DFT results

Al2Ga (I4/mmm), at 2.5 GPa / WC / DOS within ~0.2 eV of EF 0.387 states/eV per atom